Calculated properties

Tin substituting for tantalum (Sn(Ta)) in Cr2Ta (#227) (1 out of 8) was studied in LDA, where its D(E) averaged from about 0.4 eV below to about 0.4 eV above E_F equals 0.942 states/eV per atom.

A neutral niobium vacancy (V(Nb)) (site 2 of 3) in Mo3Nb5 (#123) (32-atom supercell) was studied in PBEsol, where its D(E) averaged from about 0.4 eV below to about 0.4 eV above E_F equals 0.905 states/eV per atom.

Within PBEsol, In2Au3Ag3 (#5) (remark: doubtful) is found to have a D(E) averaged from about 0.4 eV below to about 0.4 eV above E_F of 0.315 states/eV per atom.

Within HSEsol, tungsten substituting for scandium (W(Sc)) in Zn2Ag3Sc (#194) (1 out of 6) is found to have a D(E) averaged from about 0.4 eV below to about 0.4 eV above E_F of 0.395 states/eV per atom.

Within r²SCAN+rVV10, V substituting for Mo in Mo2ReSnS8 (Cm) (1 in 4) is found to have a D(E) averaged from about 0.4 eV below to about 0.4 eV above E_F of 0.194 states/eV per atom.

Co2La (#227) was studied in r²SCAN, where its D(E) averaged from about 0.4 eV below to about 0.4 eV above E_F equals 0.915 states/eV per atom, its spin polarization ratio near the Fermi energy equals -51.30 % and its highest spin moment of any atom equals 1.208 Bohr magnetons.

Within PBEsol, a nanosheet of NiSeS is found to have a D(E) averaged from about 0.4 eV below to about 0.4 eV above E_F of 0.476 states/eV per atom.

Within r²SCAN, Ti substituting for Ta (site 1 of 4) in Ta5Nb2MoC8 (C2/m) (1 in 10) is found to have a D(E) averaged from about 0.4 eV below to about 0.4 eV above E_F of 0.319 states/eV per atom.

Within r²SCAN, palladium substituting for manganese (Pd(Mn)) in L12 Pt3Mn (#221) (1 out of 8) is found to have a D(E) averaged from about 0.4 eV below to about 0.4 eV above E_F of 0.797 states/eV per atom, a spin polarization ratio near the Fermi energy of 5.05 %, a M_tot per cell of 31.52 Bohr magnetons and a highest spin moment of any atom of 4.171 Bohr magnetons.

Within PBEsol, TaNb3Co8 (P3m1) is found to have a D(E) averaged from about 0.4 eV below to about 0.4 eV above E_F of 1.448 states/eV per atom, a spin polarization ratio near the Fermi energy of -5.41 % and a highest spin moment of any atom of 0.452 Bohr magnetons.

Within HSE06, SnTi3 (#221) is found to have a D(E) averaged from about 0.4 eV below to about 0.4 eV above E_F of 0.884 states/eV per atom.

Ta substituting for Hf in HfSb2 (P4/nmm) (1 in 8) was studied in optB88-vdW, where its D(E) averaged from about 0.4 eV below to about 0.4 eV above E_F equals 0.354 states/eV per atom.

Tungsten substituting for zirconium (W(Zr)) (site 2 of 2) in Zr3Hf4N8 (#12) (1 out of 6) was studied in N12, where its D(E) averaged from about 0.4 eV below to about 0.4 eV above E_F equals 0.250 states/eV per atom.

A neutral aluminum vacancy (V(Al)) (next to 8 Al, 1 Mo, 1 Ti and 2 W) in Al9MoWTi (#42) (36-atom supercell) was studied in HSE06, where its D(E) averaged from about 0.4 eV below to about 0.4 eV above E_F equals 0.182 states/eV per atom.

Within vdW-DF3-opt1, Ta5C2N3 (#8) is found to have a D(E) averaged from about 0.4 eV below to about 0.4 eV above E_F of 0.459 states/eV per atom.

Se substituting for S (site 2 of 4) in Y5S7 (C2/m) (1 in 21) was studied in PBEsol, where its D(E) averaged from about 0.4 eV below to about 0.4 eV above E_F equals 0.176 states/eV per atom.